DFT results

* diamond cubic silicon, titanium interstitial, charge +1, 3 unpaired electrons: PBEsol Ti-Si bond length (4 nearest Si atoms) 2.47 Å, stretching force constant between titanium and each of its 4 nearest silicon atoms 5.7 eV/Å², titanium–silicon separation for the 5th to 10th closest neighbouring silicon atoms 2.75 Å, Ti–Si stretching force constant for the 5th to 10th nearest Si atoms 2.4 eV/Å²